MACE-MPA-0+D3(BJ) (machine-learned potential) predicts that neutral Sn on the Ti site in half-Heusler TiNiSn (24-atom supercell, elemental reference states) has a formation enthalpy of 1.58 eV. DFT (PBEsol) gives the (11-20) surface of gamma-MoC (space group P-6m2) (8.7 Å film) a surface energy per unit area of 3.75 J/m². PET-OMAD-S+D3(BJ) (machine-learned potential) gives Sb4Se3Te3 (space group #6) a formation energy from the elements of -0.15 eV atom⁻¹. PET-MAD-S 1.6+D3(BJ) (machine-learned potential) predicts that BiSbSeTe2 (space group #160) has a formation energy from the elements of -0.29 eV atom⁻¹. PBE+D3(BJ) predicts that a neutral vacancy on the Al sublattice (next to 3 As and 1 P) in Al2AsP (space group #156) (supercell of 36 atoms) (remark: doubtful) has a net magnetic moment of the simulation cell (spin only) of 0.251 μ_B and a largest on-site spin moment of 0.156 μ_B. DFT (PBE) predicts that a neutral W-on-Mo antisite in WMoO6 (space group P4cc) (32-atom cell) (remark: doubtful: the cell's symmetry or starting geometry may have kept it from a lower structure) has a computed widest gap in the density of states around E_F of 0.604 eV and a computed highest occupied to lowest unoccupied eigenvalue gap of 0.604 eV. DFT (PBEsol) gives the (11-20) surface plane of VWCN (space group #160) (7.5 Å thick film) a mean nearest-neighbour (NN) spacing of 1.947 Å, a film thickness (nucleus to nucleus) of 6.276 Å and a minimum interatomic distance of 1.863 Å. PBE+D3(BJ) gives an ultrathin sheet of In2Ga2S3Te (space group #8) (layer number N = 1) a formation energy from the elements of -0.47 eV atom⁻¹.